Calculated properties

Calculations on Sc6FeCoAg4 in Amm2, orthorhombic with HSE06 yield a formation enthalpy of -0.12 eV/atom. With HSE03, we obtain for ScRuNiSi2 in I-4m2 a density of states within about 0.4 eV of the Fermi energy of 0.340 states/eV per atom. Calculations on the (11-20) surface of SrGa5 in P6/mmm (4.6 Å film) with vdW-DF2 (remark: doubtful: it includes the strain energy of another functional's geometry) yield a surface formation energy of 0.25 J/m². With rSCAN, we obtain for SnPtS2Se2 in C2/m, monoclinic a computed band gap Eg of 0.93 eV. With HSE06, we obtain for PbGeSi7C in Pm (remark: doubtful: it includes the strain energy of another functional's geometry) a formation enthalpy of 0.31 eV/atom. With optB88-vdW, we obtain for the Hf4InGaN2 (11-20) surface in P-6m2, hexagonal (8.0 Å film) (remark: doubtful: it includes the strain energy of another functional's geometry) a surface formation energy of 2.05 J/m². With PBEsol, we obtain for the Cr2RhN (11-20) surface in R3m, rhombohedral (4.0 Å film) a density of states within about 0.2 eV of the Fermi energy of 1.365 states/eV per atom. With HSE06, we obtain for FeSN in Pmn21, orthorhombic a net magnetization of 0.33 μB/atom. Calculations on Cs2SnCl2At2 in I4/mmm, tetragonal with HSEsol yield a computed band gap Eg of 2.03 eV. With PBEsol, we obtain for SrSnS2 in P21/m, monoclinic a volume per atom of 25.6 Å³/atom. Calculations on a neutral interstitial N atom (N_i) in Ag2Cu in P4/mmm, tetragonal (24-atom cell, Ag-rich) with OFR2 (remark: doubtful: it includes the strain energy of another functional's geometry) yield a defect formation enthalpy ΔHf of 1.39 eV. Calculations on MgPbSn2Te4 in P2/m, monoclinic with HSE12 yield a computed max. energy gap near EF of 0.435 eV and a computed gap between the highest occupied and lowest unoccupied levels of 0.435 eV.